DFT results

- I8 In5 La1 (I-4, tetragonal): r2SCAN+rVV10 ΔEf -0.84 eV/atom